Calculated properties

Compound, Space group, Case, Method, Result
orthorhombic Sr(ClO3)2 (strontium chlorate), "Fdd2, #43", -, r2SCAN, strongest Raman line 958 cm-1; strongest Raman line percent of area 28; strongest Raman line efficiency 110 ×10⁻⁹ per cm per sr; total Raman efficiency 400 ×10⁻⁹ per cm per sr; mean electronic permittivity 2.56
cristobalite-type phosphorus oxynitride, "I2_12_12_1, #24", electrons as charge carriers, HSE06 + spin-orbit coupling, "highest power factor over relaxation time (with a coefficient of at least 100 microvolt per K, 300 K) 9.3 ×10¹⁰ W/(m K² s)"